Simulation summary

crystal; system; method; remark; segregation energy vs. lowest-energy bulk site in W (E_seg < 0: bound) [eV]
W bicrystal (bcc) with C interstitial at its asymmetric Σ27 (1 4̄ 1)/(1̄1 4̄ 5) boundary, 35.4°; number 3 of 77 candidate sites, most stable first, ranked by a machine-learned force field, solute areal density 0.78 nm⁻²; r2SCAN; "not checked against measurements; the solute changed the boundary's structure"; -2.79